PBEsol on HSE06 geometries run on amorphous HfO2 on an amorphous SiO2 substrate (structural model 2), mean line of the regular Hf atoms inside the amorphous HfO2 in a stack (remark: one small model of the interface; the frozen core made Hf's shifts 21% too large in test molecules) finished: standard deviation over atoms of the initial-state Hf 4f shift = 0.29 eV
PBEsol on HSE06 geometries run on amorphous HfO2 on amorphous InGaZnO4, mean line of the regular Hf atoms inside the amorphous HfO2 in a stack (remark: one small model of the interface; the frozen core made Hf's shifts 21% too large in test molecules) finished: standard deviation over atoms of the initial-state Hf 4f shift = 0.19 eV
PBEsol on HSE06 geometries run on orthorhombic HfO2(100) on amorphous Al2O3, mean line of the regular Hf atoms inside the orthorhombic HfO2 in a stack (remark: one small model of the interface; the frozen core made Hf's shifts 21% too large in test molecules) finished: standard deviation over atoms of the initial-state Hf 4f shift = 0.09 eV
PBEsol on r2SCAN geometries run on a-HfO2/a-SiO2 between TiN(001) electrodes with 1.7 extra O atoms per nm², mean line of the regular Hf atoms 3 to 5.5 Å from the metal in the amorphous HfO2 in a stack (remark: one small model of the interface; the frozen core made Hf's shifts 21% too large in test molecules) finished: standard deviation over atoms of the initial-state Hf 4f shift = 0.24 eV